t-phase HfO2 (space group P42/nmc) with 6.25 cation% Sc and 6.25 cation% V, no applied stress, one SQS realization with cell contents Hf28Sc2V2O64 | LDA (remark: the same calculation in r2SCAN+rVV10 missed its lab check; the tetragonal cell is distorted, and is tetragonal only on average) | energy relative to the polar Pca21 phase 9.5 meV per formula unit
Al7BN8 (Cm), Ti-on-B substitution (Ti_B), ordered phase of the alloy | DD-RSH-CAM (remark: a charge may not be stable; the carriers may be the host's own; this method missed its lab check) | lowest stable charge -3 e
HfO2 (Pca21), C on O's site next to La on Hf's site, charge 0, spin 1/2, on the O site with 4 Hf at a mean 2.18 Å, about C1 symmetry, nucleus: O with 1 C at 1.41 Å and 3 Hf at 2.27 to 2.32 Å, 1.41 Å from the atom with the most spin | PBEsol on HSE06 geometries (remark: the electron may be partly the host's own) | isotropic ¹⁷O hyperfine coupling a -5.37 MHz | axial ¹⁷O hyperfine coupling b (A∥ = a + 2b) -21.8 MHz | quadrupole coupling eQVzz/h of ¹⁷O -6.74 MHz | net spin on the atom (in its Voronoi cell) 0.135 electrons
amorphous ternary oxide containing gallium and zinc in a mole ratio of 5 to 1, Ga atom (bonded to 4 O; 3.89 Å from the defect) at interstitial H (charge +1; as a hydroxyl; nearest metals Ga at 2.3 Å, Zn at 2.3 Å, Ga at 2.6 Å, Ga at 2.7 Å and Ga at 2.8 Å) | r2SCAN (remark: such values missed their lab check; a learned potential made the glass; includes a lasting rearrangement of the glass) | quadrupole coupling C_Q of ⁷¹Ga 15.8 MHz | field-gradient asymmetry η 0.74